Computed values

r2SCAN+rVV10 gives CaI2·2H2O [C2/m] a rms displacement along one axis at 298 K (Ca) of 0.171 Å, a rms displacement along one axis at 298 K (O) of 0.236 Å, a rms displacement along one axis at 298 K (H) of 0.291 Å and a rms displacement along one axis at 298 K (I) of 0.188 Å.
r²SCAN gives HfOS [P213] a rms displacement along one axis at 298 K (Hf) of 0.062 Å, a rms displacement along one axis at 298 K (O) of 0.075 Å and a rms displacement along one axis at 298 K (S) of 0.070 Å.
r2SCAN+rVV10 predicts that As3 La1 Mg3 [R-3, #148] has a rms displacement along one axis at 298 K (La) of 0.086 Å, a rms displacement along one axis at 298 K (Mg) of 0.101 Å and a rms displacement along one axis at 298 K (As) of 0.089 Å.
r2SCAN+rVV10 predicts that Cl3 Fr1 Yb1 [Pm-3m, #221] has a rms displacement along one axis at 298 K (Fr) of 0.158 Å, a rms displacement along one axis at 298 K (Yb) of 0.102 Å and a rms displacement along one axis at 298 K (Cl) of 0.167 Å.
r2SCAN+rVV10 predicts that Nb3Br8 [P-3m1] has a rms displacement along one axis at 298 K (Nb) of 0.087 Å and a rms displacement along one axis at 298 K (Br) of 0.106 Å.
r2SCAN+rVV10 gives Cl6 Ti1 Tl2 [Fm-3m, #225] a rms displacement along one axis at 298 K (Tl) of 0.210 Å, a rms displacement along one axis at 298 K (Ti) of 0.133 Å and a rms displacement along one axis at 298 K (Cl) of 0.169 Å.
r²SCAN predicts that Na<sub>2</sub>S<sub>2</sub>O<sub>7</sub> (sodium disulfate) [P-1, #2] has a rms displacement along one axis at 298 K (Na) of 0.147 Å, a rms displacement along one axis at 298 K (S) of 0.107 Å and a rms displacement along one axis at 298 K (O) of 0.136 Å.
r²SCAN predicts that Ge2 N3 Na1 [Cmc2<sub>1</sub>, #36] has a rms displacement along one axis at 298 K (Na) of 0.099 Å, a rms displacement along one axis at 298 K (Ge) of 0.056 Å and a rms displacement along one axis at 298 K (N) of 0.074 Å.